Calculated properties

Q: What does r2SCAN ΔSCF on r2SCAN+rVV10 geometries give for a W atom (in F5W; bonded to 5 F, and to 2 W of the surface) of the adsorbed product of the step WF6 → WF5* + F* on pristine tungsten (110) substrate (adsorption density 0.88 nm⁻²) (remark: its lab check passed, but had no case like this; the product may have lower forms; less sure for a transition metal in a compound)?
A: The core-level W 4f7/2 binding energy (from the Fermi level, calibrated to one measured line) is 32.80 eV, the core-level W 4f7/2 binding-energy shift (relative to the substrate's own line) is 1.40 eV, the initial-state part of the W 4f7/2 shift (relative to the substrate's own line) is 1.85 eV and the final-state (screening) part of the W 4f7/2 shift (relative to the substrate's own line) is -0.45 eV.

Q: What does PBEsol ΔSCF on r2SCAN geometries give for a W atom (bonded to 1 O at 2.05 Å and 6 W at 2.51 to 3.00 Å; 0.4 Å into the electrode from the electrode's outer plane) in a stack of amorphous HfO₂ film with W(110) top and bottom electrodes and 6.2 × 10¹⁴ cm⁻² of extra oxygen (remark: atoms' shifts narrowly missed their lab check; one small model of the interface; the stack has a lower, rebuilt form)?
A: The core-level W 4f7/2 binding energy (from the Fermi level, calibrated to one measured line) is 30.78 eV, the core-level W 4f binding-energy shift (relative to the mean line inside the electrode) is -0.35 eV, the initial-state part of the W 4f shift (relative to the mean line inside the electrode) is -0.30 eV and the final-state (screening) part of the W 4f shift (relative to the mean line inside the electrode) is -0.05 eV.